DFT results

O/Pd(111) (ε = +10%) by HSE06 (our DFT code, free layers: 6, k points: 12, layers: 8) => adsorption energy of oxygen at a coverage of 1/4 ML -1.07 eV, work-function change Δφ at 1/4 monolayer 0.58 eV
O/Ni(1 ML)/Co/Ni(111) system subjected to +2% strain by r2SCAN (VASP, free layers: 2, k points: 18, layers: 4) => adsorption energy of oxygen at a coverage of 1/4 ML -2.40 eV, work-function change Δφ at 1/4 monolayer 0.89 eV
O-covered Sc monolayer on Sc/Zr(0001) by HSE06 (VASP, free layers: 2, layers: 4) => adsorption energy of oxygen at a coverage of 1/4 ML -6.67 eV, incremental adsorption energy of O from 1/4 to 1/2 ML coverage -6.64 eV, work-function change Δφ at 1/4 monolayer -0.20 eV
O/Fe(110) (ε = +0.5%) by HSE06 (our DFT code, free layers: 2, layers: 4) => adsorption energy of oxygen at a coverage of 1/4 ML -3.81 eV, work-function change Δφ at 1/4 monolayer 0.44 eV